Simulation summary

| Compound | Symmetry | Case | Functional | Remark | E_vac − EF [eV] |
|---|---|---|---|---|---|
| cubic ZrTiMoPd(110) surface | F-43m, No. 216 | film thickness 6.8 Å | HSE06 | - | 4.4 |
| Ca2NiCuSn4 | Amm2 | (010) surface, 6.5 Å film | PBEsol | - | 3.8 |
| tetragonal Mg4NbPd5(110) surface | P4/mmm, No. 123 | film thickness 8.3 Å | r2SCAN+rVV10 | - | 4.2 |
| tetragonal Sc4TiN4(100) surface | I4/m, No. 87 | film thickness 7.0 Å | HISS | - | 2.0 |
| orthorhombic La5FeAg2(010) surface | Pbam, No. 55 | film thickness 12.2 Å | HSE06 | - | 3.0 |
| NbAu | P4/mmm | (110) surface, 6.0 Å film | mBEEF | - | 4.3 |
| hexagonal HfPo(11-20) surface | P63/mmc, No. 194 | film thickness 7.4 Å | r2SCAN | - | 3.7 |
| AuAgIn4 | P4/mmm | (101) surface, 7.6 Å film | PBEsol | - | 4.0 |
| tetragonal BaMg2AgSi(100) surface | I4mm, No. 107 | film thickness 9.1 Å | HSE06 | - | 3.0 |
| monoclinic Ag5Sn(100) surface | C2/m, No. 12 | film thickness 9.5 Å | r2SCAN | - | 4.5 |
| orthorhombic Ti5Nb(010) surface | Amm2, No. 38 | film thickness 9.8 Å | PBEsol | - | 3.5 |
| Ca3PtGa3Sn2 | P-62m | (10-10) surface, 12.5 Å film | r2SCAN | - | 3.3 |
| monoclinic Ag2In3(100) surface | C2/m, No. 12 | film thickness 13.5 Å | r2SCAN | - | 4.1 |
| hexagonal La2Pd2SiAs(11-20) surface | P-6m2, No. 187 | film thickness 4.3 Å | r2SCAN | - | 3.6 |
| orthorhombic ordered NiGe0.5Si0.5(010) surface | Pmc21, No. 26 | film thickness 16.9 Å | r2SCAN | - | 4.4 |
| Ag5Al | - | (10-10)-oriented slab, ~9 Å thick ({11-20} of the parent hexagonal lattice), outermost Ag replaced by Au | HSE03 | - | 4.8 |
| Ta4Pd | Fmmm | (010) surface, 4.5 Å film | r2SCAN+SOC | - | 4.6 |
| LaSb | - | (110)-oriented slab, thickness of about 15 Å, with substitution of the outermost La by Y | HSE03 | doubtful | 3.9 |
| tetragonal YFe4Si2(100) surface | P42/mnm, No. 136 | film thickness 3.5 Å | r2SCAN | doubtful | 4.6 |
| tetragonal Ag3Cu2(110) surface | P4/mmm, No. 123 | film thickness 8.0 Å | r2SCAN | - | 4.3 |
| tetragonal Zr4AuGe(101) surface | P4/mcc, No. 124 | film thickness 6.3 Å | LDA | - | 3.3 |
| SrCu | - | (11-20) film, about 8 Å thick | optB88-vdW | - | 2.9 |
| orthorhombic Au2InSn(100) surface | Pmmn, No. 59 | film thickness 8.5 Å | HSEsol | - | 4.5 |
| orthorhombic Sc2Co2Zn(100) surface | Immm, No. 71 | film thickness 5.9 Å | r2SCAN | - | 4.0 |